First-principles data

Formula  System  Theory  Remark  Result
densified amorphous SiO2  one Xe atom, at one cell's bottleneck, in a ring of 8 Si and 8 O atoms, centred 1.76 Å from the nearest atom of the undisturbed glass, closest contact Xe to O 2.69 Å  PBE0-D3(BJ) on r²SCAN+rVV10 geometries  not checked against measurements; the glass is a bond-switching model  overall permeation barrier along the optimal minimum-energy path (MEP) through the glass, referenced to the isolated gas species 3.07 eV; activation energy for diffusion, from the most stable site to the top of the easiest path through the glass 3.11 eV
organosilicate glass (SiCOH) with CH2 as a quarter of its bridges (modelled as Si32C16O48H32)  one NO molecule, at one cell's bottleneck, in a ring of 10 Si, 3 C and 7 O atoms, centred 1.62 Å from the nearest atom of the undisturbed glass, closest contact O to H 2.10 Å  r²SCAN on r²SCAN+rVV10 geometries  not checked against measurements; the glass is a bond-switching model; the search can miss sites where the gas takes an electron or reacts  overall permeation barrier along the optimal minimum-energy path (MEP) through the glass, referenced to the isolated gas species 0.79 eV; activation energy for diffusion, from the most stable site to the top of the easiest path through the glass 0.93 eV
porous OSG low-k dielectric (SiCOH) with Si:CH3 = 3:2 (represented by Si27C18O45H54)  one N2 molecule  PBE0-D3(BJ) on r²SCAN+rVV10 geometries  not checked against measurements; the glass is a bond-switching model; in some cells a lower path may be missing, or the top is approximate, as no saddle converged, or what the saddle joins is unconfirmed  gas permeation barrier, taken as the maximum insertion energy along the easiest path through the glass with respect to the free gas (median of 5 supercells) -0.13 eV; median migration energy Em of 5 model cells (deepest site to the peak of the lowest-barrier path across the glass) 0.08 eV
BPSG dielectric containing three boron and two phosphorus atoms per 14 silicon atoms (represented by Si28B6P4O75)  one Cl2 molecule, migration bottleneck in a single cell, within a ring of 6 Si, 1 B, 1 P and 8 O, nearest atom of the unperturbed glass 1.83 Å from the center, Cl–O the shortest contact at 2.69 Å  r²SCAN+rVV10  not checked against measurements; the glass is a bond-switching model; a lower path may be missing  overall permeation barrier along the optimal minimum-energy path (MEP) through the glass, referenced to the isolated gas species 1.40 eV; activation energy for diffusion, from the most stable site to the top of the easiest path through the glass 1.76 eV; ZPVE contribution to the permeation energy barrier 0.04 eV